LaBiFe2O6 [R3], -4.5% biaxial strain in the (11-20) plane, other dimensions held
functional: DFT-PBE
mean distance to the nearest neighbour: 2.006 Å
shortest distance from O to its first shell of neighbours: 1.903 Å
longest distance from O to its first shell of neighbours: 2.058 Å

Sc3Al2B3N8 [No. 25]
functional: rev-vdW-DF2
density of states within about 0.4 eV of the Fermi level: 0.069 states/eV per atom

ZrTiO4 [No. 119], -1% biaxial strain parallel to (001)
functional: rigid-ion Morse (force field)
volume: 13 Å³/atom

AgCu7O4 [R-3m], -4.5% uniaxial strain along [1-100], other dimensions held
functional: PET-OMat-S+D3(BJ) (machine-learned potential)
energy relative to the unstrained cell: 11.11 meV/atom
uniaxial stress, positive in tension: -6.037 GPa